Computed values

Formula  Space group  Method  Result
rubidium lanthanum iridium oxide RbLa9Ir4O24  I4/m, #87  r2SCAN  √⟨u²⟩ per Cartesian component for Rb at 298 K 0.148 Å; √⟨u²⟩ per Cartesian component for La at 298 K 0.082 Å; √⟨u²⟩ per Cartesian component for Ir at 298 K 0.064 Å; √⟨u²⟩ per Cartesian component for O at 298 K 0.098 Å
Al3BC3  P63cm, #185  r2SCAN  √⟨u²⟩ per Cartesian component for Al at 298 K 0.066 Å; √⟨u²⟩ per Cartesian component for B at 298 K 0.071 Å; √⟨u²⟩ per Cartesian component for C at 298 K 0.066 Å
Ba3Fe2NbO9  P-3m1  r2SCAN+U  √⟨u²⟩ per Cartesian component for Ba at 298 K 0.070 Å; √⟨u²⟩ per Cartesian component for Fe at 298 K 0.064 Å; √⟨u²⟩ per Cartesian component for Nb at 298 K 0.054 Å; √⟨u²⟩ per Cartesian component for O at 298 K 0.083 Å
strontium zinc bismuth nitride Sr2ZnBiN  P21/m, #11  r2SCAN+rVV10  √⟨u²⟩ per Cartesian component for Sr at 298 K 0.099 Å; √⟨u²⟩ per Cartesian component for Zn at 298 K 0.102 Å; √⟨u²⟩ per Cartesian component for Bi at 298 K 0.098 Å; √⟨u²⟩ per Cartesian component for N at 298 K 0.106 Å
clinopyroxene CaMgGe2O6  -  r2SCAN  √⟨u²⟩ per Cartesian component for Ca at 298 K 0.084 Å; √⟨u²⟩ per Cartesian component for Mg at 298 K 0.092 Å; √⟨u²⟩ per Cartesian component for Ge at 298 K 0.068 Å; √⟨u²⟩ per Cartesian component for O at 298 K 0.085 Å
K2ThSeS2  C2/m, #12  r2SCAN+rVV10  √⟨u²⟩ per Cartesian component for K at 298 K 0.146 Å; √⟨u²⟩ per Cartesian component for Th at 298 K 0.091 Å; √⟨u²⟩ per Cartesian component for Se at 298 K 0.105 Å; √⟨u²⟩ per Cartesian component for S at 298 K 0.108 Å
VO2  Pbca  r2SCAN+U  √⟨u²⟩ per Cartesian component for V at 298 K 0.058 Å; √⟨u²⟩ per Cartesian component for O at 298 K 0.073 Å
scandium indium sulfide ScIn3S6  R3, #146  r2SCAN  √⟨u²⟩ per Cartesian component for Sc at 298 K 0.097 Å; √⟨u²⟩ per Cartesian component for In at 298 K 0.101 Å; √⟨u²⟩ per Cartesian component for S at 298 K 0.096 Å
SrRh2(SeO3)4  P2/m, #10  r2SCAN  √⟨u²⟩ per Cartesian component for Sr at 298 K 0.092 Å; √⟨u²⟩ per Cartesian component for Rh at 298 K 0.069 Å; √⟨u²⟩ per Cartesian component for Se at 298 K 0.078 Å; √⟨u²⟩ per Cartesian component for O at 298 K 0.103 Å
Ca2ZnBiSb  Cmc21  r2SCAN+rVV10  √⟨u²⟩ per Cartesian component for Ca at 298 K 0.127 Å; √⟨u²⟩ per Cartesian component for Zn at 298 K 0.121 Å; √⟨u²⟩ per Cartesian component for Bi at 298 K 0.115 Å; √⟨u²⟩ per Cartesian component for Sb at 298 K 0.096 Å
silver scandium indium sulfide Ag2ScInS4  I-4, #82  r2SCAN  √⟨u²⟩ per Cartesian component for Ag at 298 K 0.200 Å; √⟨u²⟩ per Cartesian component for Sc at 298 K 0.127 Å; √⟨u²⟩ per Cartesian component for In at 298 K 0.135 Å; √⟨u²⟩ per Cartesian component for S at 298 K 0.142 Å
zirconium nickel germanide ZrNiGe  Pnma, #62  r2SCAN  √⟨u²⟩ per Cartesian component for Zr at 298 K 0.064 Å; √⟨u²⟩ per Cartesian component for Ni at 298 K 0.075 Å; √⟨u²⟩ per Cartesian component for Ge at 298 K 0.067 Å
TiRuRhGa intermetallic  F-43m, #216  r2SCAN  √⟨u²⟩ per Cartesian component for Ti at 298 K 0.060 Å; √⟨u²⟩ per Cartesian component for Ru at 298 K 0.054 Å; √⟨u²⟩ per Cartesian component for Rh at 298 K 0.056 Å; √⟨u²⟩ per Cartesian component for Ga at 298 K 0.063 Å
Na2H2P2O6·6H2O  C2/c  r2SCAN+rVV10  √⟨u²⟩ per Cartesian component for Na at 298 K 0.132 Å; √⟨u²⟩ per Cartesian component for H at 298 K 0.181 Å; √⟨u²⟩ per Cartesian component for P at 298 K 0.101 Å; √⟨u²⟩ per Cartesian component for O at 298 K 0.137 Å
strontium nickel oxide Sr9Ni7O21  R-3c, #167  r2SCAN+U  √⟨u²⟩ per Cartesian component for Sr at 298 K 0.080 Å; √⟨u²⟩ per Cartesian component for Ni at 298 K 0.071 Å; √⟨u²⟩ per Cartesian component for O at 298 K 0.088 Å
yttrium carbide Y3C  Immm, #71  r2SCAN+rVV10  √⟨u²⟩ per Cartesian component for Y at 298 K 0.088 Å; √⟨u²⟩ per Cartesian component for C at 298 K 0.092 Å